compound & method & remark & minimum bond length from adsorbed-species bromine to surface tungsten [Å] & longest C–H bond in the adsorbed species [Å] & intramolecular C–Si bond length of the adsorbed species [Å] & intramolecular Si–Br bond length of the adsorbed species [Å] \\
\hline
SiBrCH3 adsorbed on W(110) & rev-vdW-DF2 & some starts fell apart, so it may be short-lived & 2.71 & 1.14 & 1.88 & 2.38 \\